First-principles data

Q: What does r2SCAN give for orthorhombic Sc5As4Se (space group Immm, no. 71)?
A: The magnetic moment is 0.00 μB per atom.

Task: estimate the r2SCAN result for Ca3In2Si3O12 garnet.
Answer: electron DOS mass 0.44 m_0, DOS effective mass m_d* for holes 24.37 m_0, minimum energy separation to the next conduction band for states near the CBM 1.33 eV, smallest principal value of the conduction-band effective mass tensor 0.44 m_0, electron effective mass in the heaviest direction 0.44 m_0 and energy of the lowest opposite-spin conduction state above the conduction band minimum 0.00 eV

Task: estimate the r2SCAN+rVV10 result for monoclinic C2H4B7N7 (space group Pm, no. 6).
Answer: heat of formation -1.04 eV per atom

Task: estimate the r2SCAN+U result for NiMo(BO3)2 (space group R-3).
Answer: bulk modulus K 183 GPa

Q: What does r2SCAN give for tetragonal Y2Au2In (space group P4/mbm, no. 127)?
A: The rigidity modulus is 35 GPa and the Young's modulus is 92 GPa.

Task: estimate the r2SCAN result for tetragonal Sc3CoGa11 (space group P4/mmm, no. 123).
Answer: heat of formation -0.48 eV per atom

Task: estimate the r2SCAN+rVV10 result for monoclinic Ta2W3Ge2Si8 (space group C2, no. 5).
Answer: heat of formation -0.23 eV per atom

Task: estimate the r2SCAN result for hexagonal BaGaC3 (space group P6/mmm, no. 191).
Answer: average volume per atom 16.8 A^3/atom

Q: What does PBEsol give for AuBe2 (space group I4/mmm)?
A: The heat of formation is -0.12 eV per atom.

Q: What does r2SCAN give for hexagonal YSc2Ti3B12 (space group P6/mmm, no. 191) (substrate: SiC(0001))?
A: The in-plane strain for the closest simple match to a 4H-SiC(0001) substrate is 0.5 %, the epitaxial strain on 4H-SiC(0001) at the optimal symmetry-conserving lattice match is 0.5 %, the ε_misfit on 4H-SiC(0001) (best simple match with symmetry retained) is 0.5 % and the area of the smallest cell lattice-matched to 4H-SiC(0001) to within 2% is 8 Å².

Q: What does r2SCAN give for tetragonal Pb4Ti3GeO12 (space group I4mm, no. 107)?
A: The magnetic moment is 0.00 μB per atom.

Task: estimate the r2SCAN+rVV10 result for tetragonal InSn (space group P4/mmm, no. 123).
Answer: heat of formation 0.09 eV per atom

Task: estimate the isotropic Eliashberg theory in r2SCAN result for orthorhombic LaNi5Ge2 (space group Immm, no. 71).
Answer: superconducting critical temperature T_c from the isotropic Eliashberg equations 0.0 K

Task: estimate the r2SCAN result for the (2 1 0) facet of cubic BaLa2Te4 (space group Fd-3m, no. 227).
Answer: surface energy σ 0.44 J m⁻²

Q: What does r2SCAN+rVV10 give for Li4In7AlGe4Sb4 (space group R3m)?
A: The density is 5.28 g/cc and the energy relative to the most stable decomposition products is 19 meV per atom.

Task: estimate the r2SCAN result for SrMgOTe (space group P3m1).
Answer: average volume per atom 24.8 A^3/atom